crystal; case; theory; remark; result
polar Pca2₁ HfO2 containing Gd on 6.25% of cation sites together with compensating O-site vacancies on 1.56% of O sites; in-plane cell vectors of the polar phase's (111) plane scaled by -3% biaxial strain, own orientation of lowest energy, one special quasi-random Hf30Gd2O63 cell; DFT (r2SCAN); "not checked against measurements; 4f levels left out"; calculated band gap (counting any defect levels) 4.43 eV
P42/nmc-phase Hf0.5Zr0.5O2 whose cation sites are 6.25% Y and whose anion sites are 3.12% H; relaxed lattice parameters and positions (zero stress), one Hf15Zr15Y2O62H2 SQS, no configurational averaging; HSE06 on r²SCAN+rVV10 geometries; not checked against measurements; calculated band gap (counting any defect levels) 5.52 eV
polar o-ZrO2 co-doped on the cation sublattice with Ba (3.12%) and Mo (3.12%); stress-free cell, one SQS of composition Zr30BaMoO64, uniform +P to -P reversal, polar ↔ spacer layers; HSE06 on r²SCAN+rVV10 geometries; -; calculated band gap (at the transition state) 3.37 eV
bilayer of GaSe-type Ga2SSe (S-Ga-Ga-Se from the bottom) on ZrS2 in AbC BaaB stacking; site order bottom to top, uppercase = anion, coherently strained layers; rev-vdW-DF2; not checked against measurements; calculated band gap 0.76 eV